[DFT-PBEsol] V4C3O (Cmmm): theoretical bandgap = 0.00 eV
[hybrid DFT (HSE06)] ordered Mg0.6Zn0.4S0.6Se0.4 (R3m), uniaxially strained by -2.25% along [1-100], zero transverse strain: theoretical bandgap = 3.17 eV